First-principles data

With r2SCAN meta-GGA, we obtain for rhombohedral Ta4Sn3O13 in No. 160 a formation energy of -2.61 eV/atom.